Crystal & Symmetry & Case & experiment & Theory & Remark & Result \\
\hline
Ti$_6$O & P$\bar{3}$1m & biaxial ε$_∥$ = -3.6%, (11$\bar{2}$0) plane & - & PBEsol+DMFT & - & calculated E$_g$ 0.0 eV \\
C$_{12}$H$_{14}$N$_4$O$_6$Cd & P$\bar{1}$ & - & - & HSE06+D3(BJ) & - & calculated lowest direct band-gap energy E$_{dir}$ 4.114 eV \\
PtAl4Sn & P4/mmm & - & - & PET-OMat-S (machine-learned potential) & - & Voigt–Reuss–Hill shear modulus 14.74 GPa; isotropic Young's modulus in the Voigt–Reuss–Hill (VRH) scheme 41.58 GPa; elastic tensor component C$_{11}$ 119.9 GPa; elastic tensor component C$_{12}$ 55.46 GPa; elastic tensor component C$_{13}$ 64.75 GPa; elastic tensor component C$_{33}$ 91.80 GPa \\
IrMoTaMn & F$\bar{4}$3m & - & - & r2SCAN+SOC & doubtful & DOS near E$_F$ (about ±0.2 eV) 0.728 states/eV per atom; largest single-site spin moment (m$_{max}$) 3.561 μB; largest single-atom μ$_{orb}$ (magnitude) 0.056 μB \\
CsCl-type yttrium antimonide & - & - & YSb (NaCl type, Fm-3m): formation enthalpy = -50 kcal/mol, or -1.08 eV/atom & r2SCAN meta-GGA & - & heat of formation -1.0 eV atom⁻¹ \\
TlSb2 & P6/mmm & on the lattice of TlBi2 & - & r2SCAN meta-GGA & - & calculated E$_g$ 0.0 eV \\
Al$_8$Ni$_2$Rh$_4$IrAg & Imm2 & - & - & vdW-DF-cx & - & calculated E$_g$ 0.0 eV \\
potassium tantalate & Pm$\bar{3}$m & biaxial ε$_∥$ = -2%, (110) plane & KTaO3 (Pm-3m): electron mass = 0.5 m_e (density-of-states, degenerate n-type, Schottky barrier tunnelling) & DFT (PBEsol) & - & average electron effective mass 0.38 mₑ \\
NiCoSi$_2$ & Pmc2$_1$ & biaxial ε$_∥$ = +0.5%, (001) plane & - & PET-OMat-S (machine-learned potential) & - & energy relative to the unstrained structure 0.483 meV/atom; mean in-plane stress (negative in compression) 1.297 GPa \\
PdSe2 & C2/m & - & - & HSE06 hybrid DFT & - & DOS near E$_F$ (about ±0.4 eV) 0.278 states/eV per atom \\
Ge$_4$SiC & P3m1 & at 5 GPa & - & GFN1-xTB (tight binding) & - & DOS near E$_F$ (about ±0.2 eV) 0.137 states/eV per atom \\
Mg$_4$SSe$_3$ & Pmn2$_1$ & - & - & DD-RSH-CAM & - & calculated lowest direct band-gap energy E$_{dir}$ 4.515 eV \\